With DFT-r2SCAN, we obtain for the (100) surface of Cu3PSe2S2 in Pmn21 (ending in half a plane of Cu over S) an outer atoms move out from slab middle (Cu) of -1.98 Å. With r2SCAN with HSE06 band edges, we obtain for Al on Ge's site in Mg2GeSiN4 in Pmn21 (in the growth that favours it most) (remark: further charges may be stable) a formation energy with Fermi level at valence band top (charge 0) of 1.24 eV and a formation energy with Fermi level at valence band top (charge -1) of 2.28 eV. Calculations on V(Sr)× in Sr2GaMoO6 in P21/c, #14 (Sr-rich) with r2SCAN+U yield a change of net moment of -2 μB. Calculations on V(F) in SbSeF in P3m1, #156 with DFT-HSE06 (remark: The perfect crystal gains by a distortion that a defect or a carrier set off in another calculation, so it is probably unstable at 0 K, and these numbers are for the undistorted form) yield a transition level above valence band (+1/0) of 1.21 eV and a transition level below conduction band (+1/0) of 0.00 eV. With r2SCAN with HSE06 band edges, we obtain for Ni(In) in AgBi2InS5 in Cmc21, #36 (in the growth environment that most promotes this defect) a formation energy with Fermi level in mid gap of 0.41 eV. With r2SCAN with HSE06 band edges, we obtain for Li(Be) in BeCdSi2P4 in I-4, #82 (in the growth environment that most promotes this defect) a formation energy with Fermi level in mid gap of 0.14 eV. Calculations on a dilute Nb solute in TiGeSi in C2/c with DFT-r2SCAN (remark: it replaces Ti) yield a heat of solution at saturation of -0.15 eV and a change of volume of 1.4 Å³ per solute atom. With r2SCAN+U+rVV10, we obtain for Mn(PF6)2 in P-1, #2 an exfoliation energy of 14.1 meV/Å², an exfoliation energy of 21 meV/atom, a layer ionisation energy of 9.59 eV and a layer electron affinity of 3.50 eV. Calculations on the (001) face of LaMoO4F (lanthanum fluoride molybdate) in C2/m, #12 (O-terminated, with Mo beneath) with DFT-r2SCAN yield a filled surface states above valence top of 0.20 eV and a tensile surface stress averaged over directions of 0.6 N/m. Calculations on V(O)× in orthorhombic bismuth metasilicate in Cmc21, #36 (8b lattice site, (x, y, z) = (0.25, 0.49, 0.22), O-rich chemical potential limit) with DFT-r2SCAN yield a formation energy of 3.83 eV. With r2SCAN+rVV10, we obtain for a random alloy of Ge0.893Sn0.107S in Pnma a mean nearest neighbour distances (Ge–S) of 2.43 Å and a mean nearest neighbour distances (Sn–S) of 2.63 Å. Calculations on F on S's site in HgZn2S3 in Fdd2 (site 16b at 0.02 0.42 0.62) with DFT-HSE06 yield a transition level above valence band (+1/-1) of 1.67 eV and a transition level below conduction band (+1/-1) of 0.43 eV. Calculations on the (110) wurtzite-stannite Cu2HgSiSe4 surface (HgSe-terminated, with CuSe beneath) with DFT-r2SCAN yield an outer atoms move out from slab middle (Hg) of -0.59 Å and an outer atoms move out from slab middle (Se) of 0.04 Å. Calculations on Mg(Al) in chalcopyrite silver aluminum selenide (in the growth environment that most promotes this defect) with r2SCAN with HSE06 band edges yield a formation energy with Fermi level in mid gap of 0.15 eV. With r2SCAN+rVV10, we obtain for 1T-platinum ditelluride a formation energy of -0.43 eV per atom. In experiments on it, the formation enthalpy is -14 kcal/mol, or -0.202 eV/atom (298 K). Calculations on the (010) Sr3BiP surface in Pnma, #62 (terminated by half a plane of SrBi, with Sr beneath, from the bulk band edges) with r2SCAN+rVV10 yield an electron affinity of 2.72 eV.